With r2SCAN+rVV10, we obtain for the reaction Si-H* + SiH3(NSi2H6) → Si-NSi2H6* + SiH4 (ligand's swap with surface hydrogen) on H-terminated Si(100)-(2×1) with one H per dimer atom (periodic cell with a 1.18 nm² cross section) a newly formed Si–N bond distance in the final state of 1.75 Å.